DFT results

Calculations on Pd<sub>2</sub>AgSn<sub>2</sub> in P-3m1 with PBEsol yield a compression modulus of 113 GPa.

Calculations on MgHgPb<sub>2</sub>P<sub>4</sub> in I-4 with PBEsol+D3(BJ) yield an enthalpy of formation of 0.1 eV/atom.

With PBEsol, we obtain for Cu2HgPbS4 in I-42m (+2% biaxial strain in the (001) plane, other dimensions held) a frequency of the lowest Γ-point optical mode (negative values denote imaginary frequencies) of 49.05 cm^-1.

Calculations on Al<sub>3</sub>BAs<sub>4</sub> in Amm2 with HSE06 yield a calculated lowest direct bandgap of 1.217 eV.